r2SCAN+rVV10 predicts that AsP5 [#8] has a conduction-band effective mass of 0.38 m_0.

r2SCAN+U gives Mn3Cr2Si3O12 garnet a conduction-band effective mass of 12.00 m_0.

r2SCAN meta-GGA gives BaAsO3 [#1] a conduction-band effective mass of 1.40 m_0.

r2SCAN+rVV10 gives RbRuCl6 [#66] a conduction-band effective mass of 4.60 m_0.

r2SCAN+U gives CrTa2O5N [#12] a conduction-band effective mass of 1.30 m_0.

r2SCAN+rVV10 gives Rb3KAg2As2 [Pm] a conduction-band effective mass of 0.42 m_0.

r2SCAN meta-GGA predicts that Ba4AgTa3O12 [#229] has a conduction-band effective mass of 2.30 m_0.

r2SCAN meta-GGA gives KNaPtP2 [#63] a conduction-band effective mass of 0.18 m_0.

r2SCAN meta-GGA predicts that Na2AsH [#107] has a conduction-band effective mass of 0.22 m_0.

r2SCAN meta-GGA predicts that Zn8Se7S [#216] has a conduction-band effective mass of 0.14 m_0.

r2SCAN+U gives MnP3O9 [#2] a conduction-band effective mass of 13.00 m_0.

r2SCAN+rVV10 predicts that SrAcAgS3 [#63] has a conduction-band effective mass of 0.82 m_0.

r2SCAN meta-GGA gives KSO2Cl [P21] a conduction-band effective mass of 7.00 m_0.

r2SCAN meta-GGA gives LiCaPdF6 [#102] a conduction-band effective mass of 5.20 m_0.

r2SCAN+U predicts that K2UI5 [#62] has a conduction-band effective mass of 3.70 m_0.

r2SCAN+rVV10 predicts that Cs3ScNp2S6 [#12] has a conduction-band effective mass of 0.54 m_0.